{"compound": "Sn3Ge3S4Se8", "system": "free-standing 2D crystal", "method": "HSE06", "remark": "doubtful: it includes the strain energy of another functional's geometry", "mixing energy relative to isostructural Sn3S2Se4 and Ge3S2Se4 sheets [meV per atom]": 9.961}
{"compound": "Rb2YScS4", "system": "(11-20) film, about 8 Å thick, with K for the outermost Rb", "method": "r2SCAN", "conduction band minimum below the vacuum level [eV]": 2.27}
{"compound": "Nb2Ni3", "space_group": "No. 12", "method": "HSE06", "mean atomic volume [Å^3/atom]": 13.3}
{"compound": "Ba2HgAsSb", "space_group": "No. 11", "method": "optB88-vdW", "calculated bandgap [eV]": 0.22}
{"compound": "Hg2Zn2S3Te(11-20) slab", "space_group": "No. 156", "system": "6.1 Å thick", "method": "HISS", "calculated smallest valence-to-conduction band gap at the same k-point [eV]": 2.539}
{"compound": "HfZrCS", "space_group": "No. 160", "method": "HSE06", "N(E) within ~0.2 eV of EF [states/eV per atom]": 0.076}
{"compound": "ZrTaSnSe6", "space_group": "No. 8", "system": "free-standing 2D crystal, number of layers: 1", "method": "vdW-DF-C09", "calculated bandgap [eV]": 0.00}
{"compound": "C-type La2O3", "system": "Sr at the La position (site 1 of 2), 1 of 16 replaced", "method": "PBEsol", "unit cell dimension a [Å]": 11.28, "average bond length at the dopant site (6 nearest neighbors) [Å]": 2.525, "atomic volume change ΔΩ/Ω0 [%]": 0.113}
{"compound": "RbO8", "space_group": "P4/mmm", "method": "r2SCAN+D3(BJ)", "unit cell dimension a [Å]": 5.064, "unit cell dimension c [Å]": 5.408}
{"compound": "Cd7Se5Te2", "space_group": "I-4m2", "method": "PBEsol0", "calculated largest gap near EF [eV]": 1.766, "calculated gap between the highest occupied and lowest unoccupied levels [eV]": 1.766}
{"compound": "pyrochlore In2Ge2O7", "system": "Sc at the In position, 1 of 8 replaced", "method": "SG4", "substitution energy [eV]": -4.80}
{"compound": "LaAlTa2O8", "space_group": "No. 8", "system": "neutral missing Ta atom (site 2 of 2), 48 atoms/cell", "method": "SCAN+rVV10", "calculated largest gap near EF [eV]": 2.258, "calculated gap between the highest occupied and lowest unoccupied levels [eV]": 0.800}